We ran ωB97M-V/C-PCM//B3LYP-D4 on solution-phase oxidation of the Ge-Ge linkage of GeH(OH)2-GeH3 (a molecular cluster representing germanium) by H2O2 together with F⁻ in water (3 extra explicit H2O, preassociated etchant at 1 mol/L, multistep oxidation) (remark: this method missed its lab check; ωB97M-V's barriers for Ge and SiGe are far above those from measured etch rates) and found that its maximum Gibbs energy rise from the reactants or any minimum to a later transition state at 25 °C is 113.1 kJ mol⁻¹ and its per-bond log10 TST rate (rate in s⁻¹) for 1 M preassociated etchant at T = 25 °C is -7.0.
We ran r2SCAN+rVV10//rev-vdW-DF2 on SiH4 on the Si-terminated PtSi(011) surface (axes b < a < c) with a precoverage of 15.8 Si per nm² (1.58 nm² surface supercell) (remark: the same calculation in rev-vdW-DF2 missed its lab check on clean surfaces; the search may have missed a lower arrangement of the layer) and found that its E_ad (negative = bound) is -0.26 eV and its weakening of adsorption relative to the clean surface (positive if weaker) is -0.02 eV.
We ran rev-vdW-DF2 on the reaction AlH(CH3)2* → AlH(CH3)* + CH3* on Al/Cu-terminated η2-CuAl(001) (axes b < c < a) (remark: this method missed its lab check; no saddle was found on the path) and found that its maximum energy along the proposed reaction path, relative to the adsorbed reactant is 0.20 eV and its E_max of the proposed path vs. gas-phase reactant is -1.56 eV.
We ran DD-r2SCAN + one-dimensional multiphonon theory with HSE06 coupling on Al on Si's site next to As on Si's site in alpha-quartz SiO2 (space group P3221) (net spin 1 μB at charge -1 and 0 μB at charge -2) (remark: one charge is never the lowest (negative U); the pair isn't bound at some charges; the repulsion is overstated; such values missed their lab check badly, and real capture can be far faster) and found that its direct MPE electron capture cross section at room temperature (initial charge -1) is 1.5e-20 cm².
We ran HSE06 on the polar Pca2₁ phase of HfO2 with 6.25 cat.% Ba and 12.5 cat.% Nb (zero stress, single Hf26Nb4Ba2O64 SQS, single domain, axis 1 ∥ long axis, axis 3 ∥ P (fluorite reference)) (remark: not checked against measurements) and found that its stiffness coefficient C11 is 240 GPa, its stiffness coefficient C22 is 339 GPa, its stiffness coefficient C33 is 319 GPa, its stiffness coefficient C23 is 98 GPa, its stiffness coefficient C13 is 51 GPa and its stiffness coefficient C12 is 84 GPa.
When an O atom (in C6H5CoO; bonded to C) of the adsorbed product of the step CoCp(CO)2 → Co(C5H5)(CO)* + CO* on pristine aluminum (111) substrate (adsorbed at an areal density of 0.91/nm²) is calculated with r2SCAN ΔSCF on r2SCAN+rVV10 geometries (remark: not checked against measurements; the product may have lower forms), the ΔE_B(O 1s) + Φ(adsorbate-free surface), relative to gaseous (C5H5)Co(CO)2, O bonded to C is -2.54 eV, the initial-state part of the O 1s shift (relative to O bonded to C in gaseous CoCp(CO)2, after adding the adsorbate-free surface's work function) is 0.19 eV and the final-state (screening) part of the O 1s shift (relative to O bonded to C in gaseous CoCp(CO)2, after adding the adsorbate-free surface's work function) is -2.73 eV.
When a N substitutional on O adjacent to a Zn substitutional on Al in alpha-Al2O3 (space group R-3c, no. 167) (charge state 0, total spin 1, approximate point group C1) is calculated with DD-PBE0 on HSE06 geometries, the total net spin on aluminum atoms is 0.02 electrons, the total net spin on nitrogen atoms is 1.59 electrons, the total net spin on oxygen atoms is 0.35 electrons and the total net spin on zinc atoms is 0.03 electrons.
When a Ga atom (bonded to 4 O; 3.80 Å from the defect) at an O vacancy (charge +2; the missing O was bonded to 1 In, 1 Ga and 1 Zn; nearest metals Zn at 2.2 Å, In at 2.4 Å, Ga at 2.7 Å, Ga at 3.2 Å and Ga at 3.8 Å) in amorphous InGaZnO_x (In/Ga/Zn molar ratio 1/4/1) is calculated with r2SCAN (remark: not checked against measurements; a learned potential made the glass; without the cell's charged background, about 0.2 eV higher per unit of positive charge; with the core hole its sign may differ), the initial-state Ga 1s binding energy relative to the average for gallium in the defect-free film is 0.07 eV and the defect-induced initial-state shift in the Ga 1s binding energy of the same atom is 0.10 eV.
When an Y substitutional on Sn adjacent to an Y substitutional on Sn in alpha-SnO (charge +2, atom: Y with 5 O at 2.12 to 2.25 Å, part of the defect) is calculated with r2SCAN, the Y Bader charge q (ground state) is 2.18 e.
We ran r2SCAN on an unrelaxed geometry taken from a crystal on gaseous Cu4(C6H14PSe2)4 (C6H14PSe2 has SMILES CC(C)P(=[Se])([Se-])C(C)C) (from the crystal with space group P21/c, 4 formula units per primitive cell) and found that its ΔE(S = 0 → S = 1) is 215 kJ mol⁻¹ and its ΔE(S = 0 → S = 2) is 506 kJ mol⁻¹.
We ran HSE06 on an Al substitutional on Hf adjacent to a La substitutional on Hf in monoclinic HfO2 (charge -1, spin 1/2, about C1 symmetry, nucleus: O with 1 Al at 1.87 Å, 1 O at 2.11 Å, 1 Hf at 2.13 Å and 1 La at 2.47 Å, with the most spin) (remark: this charge is never the stable one) and found that its atomic p spin population ρ_p (PAW sphere) is 0.412 electrons.
We ran r2SCAN+rVV10 on gallium-doped Hf0.5Zr0.5O2 in the polar Pca2_1 phase, Ga on 12.5% of cation sites with compensating V_O on 3.12% of O sites (on a (001) polar-phase template at 0% epitaxial strain, in its own energetically favored orientation, one Hf14Zr14Ga4O62 quasirandom configuration) (remark: not checked against measurements) and found that its shortest pseudocubic lattice parameter is 5.015 Å, its intermediate-length cell edge in the pseudocubic setting is 5.061 Å and its longest pseudocubic axis is 5.251 Å.
When a self-supporting film (orientation (110), thickness 0.63 nm) of intermetallic PtAl2 (space group Fm-3m, no. 225) (3 atomic layers thick, [1-10] transport direction, T = 300 K) is calculated with PBEsol on rescaled r2SCAN geometries (remark: not checked against measurements), the ballistic Landauer conductance per unit width at μ − E_F = -0.2 eV is 5.77 G₀/nm, the ballistic Landauer conductance per unit width at μ − E_F = -0.1 eV is 6.54 G₀/nm, the ballistic Landauer conductance per unit width at μ − E_F = +0.1 eV is 5.41 G₀/nm and the ballistic Landauer conductance per unit width at μ − E_F = +0.2 eV is 5.03 G₀/nm.
We ran PBEsol on Ag_4 cluster on β-Si3N4(10-10) with 4.5 NH2 and 4.5 NH groups per nm² (best structure from the search, no reaction with the substrate) (remark: the same calculation in r2SCAN+rVV10 missed its lab check) and found that its energy gain per atom on clustering of isolated adatoms (positive if clustering is favorable) is 1.37 eV, its energy per metal atom referenced to the bulk phase of the metal is 1.18 eV, its E_b/n relative to isolated gas-phase atoms (positive = bound) is 1.91 eV and its E_2 + E_2 − E_N (adsorbed clusters, N the total number of atoms) is 0.64 eV.
When a Ti substitutional on Mg adjacent to the H interstitial in magnesium oxide (MgO) (space group Fm-3m, no. 225) (charge +1, C3v symmetry, local vibrational mode: the highest of 2, mainly a stretch of Ti-H) is calculated with r2SCAN, the fraction of the mode's kinetic energy localized on the defect's H atom is 0.98, the kinetic energy distribution (KED) fraction for one titanium atom 1.56 Å from the defect's hydrogen is 0.02 and the vibration angle of the defect's H atom from a ⟨111⟩ direction is 0 deg.
When the band of the Ge-H stretch of GeH bonded to three Ge (one mode per cell) at the reacting site before the step S-H* + MoO2Cl2 → S-MoO2Cl* + HCl on Ge(100)-(2×1) surface made up of H–Ge–Ge–SH dimers with all SH groups on one side of the row (1.3 nm² supercell) is calculated with rev-vdW-DF2, the mean bond length ⟨r⟩ of the stretching bonds is 1.558 Å.
We ran LC-ωPBE-D3(BJ)/SMD//B3LYP-D4 on aqueous Si-F hydrolysis on post-halogen-etch Si (Si(SiH3)3-F cluster) with H3O⁺ as the acid (6 extra explicit H2O, [etchant] = 1 M, direct route, no adduct) (remark: this method missed its lab check; probably too high, as the hydronium must stay beside the bond) and found that its maximum Gibbs energy rise from the reactants or any minimum to a later transition state at 25 °C is 54.3 kJ mol⁻¹ and its lg(k/s⁻¹) per bond from Eyring theory at 25 °C and c(etchant) = 1 mol/L is 3.3.
We ran rev-vdW-DF2 with HSE06 band edges on a Cd substitutional on Al in zinc-blende AlP (space group F-43m, no. 216) (chemical potentials referenced to the elemental phases) (remark: not checked against measurements) and found that its formation energy (E_F = E_g/2) is 1.90 eV and its defect charge state q (E_F at midgap) is -1 e.
When a Fe substitutional on Ga in ordered Ga0.75Al0.25P (space group P-43m, no. 215) (atomically ordered alloy) is calculated with HSE06, the shortest Fe–P separation, defect charge 0 is 2.36 Å, the displacement of Fe from the lattice site in charge state 0 is 0.00 Å, the shortest Fe–P separation, defect charge -1 is 2.37 Å and the displacement of Fe from the lattice site in charge state -1 is 0.00 Å.
We ran rev-vdW-DF2 on the reaction SiH3* → SiH2* + H* on Si-terminated IrSi(011) (axes b < a < c) precovered with 15.3 Si per nm² (1.57 nm² cell) (remark: this method missed its lab check on clean surfaces' barriers; the layer is metastable) and found that its forward activation barrier from the adsorbed reactant is 0.82 eV.
When a Zn atom (bonded to 4 O; 2.57 Å from the defect) at an O vacancy holding two H (charge +2; as one H on metal and a hydroxyl; the missing O was bonded to 2 In, 1 Ga and 1 Zn; nearest metals In at 2.2 Å, Zn at 2.2 Å, In at 2.3 Å, Ga at 2.3 Å and In at 3.4 Å) in amorphous InGaZnO_x (In/Ga/Zn molar ratio 5/1/3) is calculated with r2SCAN (remark: not checked against measurements; a learned potential made the glass; without the cell's charged background, about 0.2 eV higher per unit of positive charge; with the core hole its sign may differ), the initial-state Zn 1s binding energy relative to the average for zinc in the defect-free film is 0.02 eV and the defect-induced initial-state shift in the Zn 1s binding energy of the same atom is 0.28 eV.
We ran HSE06 on a missing O atom near the Si(001) interface with nitrided SiO2 (at a depth of 1.1 Å in amorphous SiO2 from interface 1, 2-fold coordinated by Si) (remark: one site in one model; one charge is only metastable; this method missed its lab check; includes rebonding) and found that its mass-weighted displacement ΔQ between charge states +2 and 0 is 13.4 amu^½ Å.
When a substitutional Rh impurity in Si-I (q = -1) is calculated with r2SCAN (remark: rough, as its electronic state depends on the k-points; its structure depends on the supercell's size), the minimum rhodium–silicon separation r_min is 2.28 Å, the spring constant for stretching between rhodium and the closest silicon atom is 10.2 eV/Å², the interatomic distance r(Rh–Si) to the 2nd through 3rd closest Si atoms is 2.29 Å, the k_stretch(Rh–Si) for the 2nd–3rd closest Si atoms to Rh is 8.9 eV/Å², the 4th shortest Rh–Si interatomic distance is 2.32 Å and the Rh–Si stretching force constant for the 4th nearest Si atom is 9.4 eV/Å².
We ran r2SCAN on an O atom (bonded to 3 Ga at 1.81 to 2.21 Å) in amorphous Ga2O3 (defect-free, quenched sample 7) (remark: such values missed their lab check; a learned potential made the glass) and found that its electric quadrupole coupling constant C_Q of the O-17 nucleus is 4.22 MHz and its asymmetry η_Q of the quadrupole coupling tensor is 0.39.